Computed values

According to r²SCAN, Sc3O4 in #221 has a spectral width of the transparent region above the lowest plasmon frequency of 0.33 eV, a width of the spectral range with hyperbolic behavior of 0.00 eV, a chroma C* of 58, a lightness L* of 37, a colour coordinate a* of 53 and a b* of 22.

At the r²SCAN level, Li4CuZnSi2 in #115 shows a spectral width of the transparent region above the lowest plasmon frequency of 0.58 eV, a width of the spectral range with hyperbolic behavior of 0.00 eV, a chroma C* of 26, a lightness L* of 57, a colour coordinate a* of -8 and a b* of -25.

According to r²SCAN, Ba2MoO4 in #139 has a spectral width of the transparent region above the lowest plasmon frequency of 0.28 eV, a chroma C* of 20, a lightness L* of 51, a colour coordinate a* of 6, a b* of 19 and a lowest principal plasma energy of 0.27 eV.

At the r²SCAN level, purple plague (AuAl2) in Fm-3m shows a spectral width of the transparent region above the lowest plasmon frequency of 0.00 eV, a width of the spectral range with hyperbolic behavior of 0.00 eV, a lightness L* of 65, a b* of 5, a lowest principal plasma energy of 7.72 eV and an intermediate-to-maximum principal plasma frequency ratio of 1.

At the r²SCAN level, CsCu3Se3 in #223 shows a spectral width of the transparent region above the lowest plasmon frequency of 0.00 eV, a width of the spectral range with hyperbolic behavior of 0.00 eV, a chroma C* of 22, a lightness L* of 33, a colour coordinate a* of 17 and a b* of -14.

According to r²SCAN, Nd3N2S in P-3m1 has a spectral width of the transparent region above the lowest plasmon frequency of 0.00 eV, a width of the spectral range with hyperbolic behavior of 0.57 eV, a chroma C* of 17, a lightness L* of 43, a colour coordinate a* of 9 and a b* of -15.